rev-vdW-DF2 predicts that the band of the antisymmetric deformation of CH3 bonded to N (12 modes per cell) at the reacting site after the step Zr-O-H* + Hf(NMe2)4 → Zr-O-Hf(NMe2)3* + HNMe2 (earlier: ZrCl4 binds at O-H and loses Cl as HCl, then H2O replaces the grafted group's Cl with OH, releasing HCl (three times)) on α-cristobalite SiO2(101) with 4.9 single silanols per nm² (1.6 nm² cell) (remark: not checked against measurements; the product may have lower forms) has an infrared intensity I⊥ (per cell, field perpendicular to the surface plane) of 44 km/mol.